First-principles data

r²SCAN gives CaF$_8$Hg$_3$ (Pm$\bar{3}$m) a r2SCAN gap without the coupling of 2.33 eV.
r2SCAN+U predicts that Ni$_3$O$_{16}$Te$_3$Ti$_2$ (Cm) has a hole mass (along b) of 1.2 m_e.
r2SCAN+rVV10 gives La2CuInSe4 (Cmcm) a calculated least direct gap of 1.13 eV.
r2SCAN+rVV10 gives C$_{32}$H$_{40}$N$_2$O$_4$ (P1) a volume of 8.3 Å³ per atom.